At the r²SCAN+D3(BJ) level, C34H24O2 in C2/c shows an incompressibility of 11 GPa.

According to GGA-PBEsol, PbCdSnTe3 in P3m1 has a wavenumber of the lowest-lying optical phonon at the Brillouin zone centre (negative if imaginary) of 51.72 1/cm.

According to evGW@r²SCAN, AgNaIn2Te4 in I-42m has a calculated VBM–CBM gap of 1.26 eV.

According to r²SCAN, CaRu2BPb2 in P4/mmm (on the lattice of CaRu2BGe2) has an average distance from each atom to its closest neighbor of 2.324 Å and a ⟨dNN⟩ (Pb site, 5-fold coordination) of 2.550 Å.

According to r²SCAN+D3(BJ), C4Cl3CoO4Si in R3 (at 1.5 GPa) has an average volume per atom of 16.9 Å3/atom.

At the r²SCAN level, ZrCrNb2C4 in C2/m shows a magnetization M of 0.28 μB/atom.

According to PET-MAD-S 1.6 (machine-learned potential), LaZnPS in R-3m has a C44 of 27.16 GPa, a Poisson's ratio νH in the Hill approximation of 0.344, a polycrystalline longitudinal sound velocity of 3.950 km s⁻¹, a transverse wave speed cT in a polycrystalline solid of 1.925 km s⁻¹ and a ΘD (elastic) of 225.0 K.

At the SCAN+rVV10 level, HfNbSnS6 in P-31m shows a density of states within about 0.4 eV of the Fermi energy of 0.356 states/eV per atom.